First-principles data

VNiP [P-62m] (NM calculation) was studied in r²SCAN, where its modulus of rigidity equals 111 GPa and its modulus of elasticity equals 286 GPa.

Within r²SCAN, Mg3Be4Ti2N6 [I4/mmm] is found to have a net magnetization of 0.00 μB/atom.

HgThTe [P4/nmm] was studied in r2SCAN+rVV10 (remark: the magnetic order is undecided), where its net magnetization equals 0.00 μB/atom.

Within PET-OMat, by classical dynamics at 300 K, Sc3Ti2Pt3 [P63/mcm] (temperature: 1200) is found to have a linear thermal expansion coefficient at room temperature from molecular dynamics with a universal interatomic potential of 13.3 10⁻⁶/K.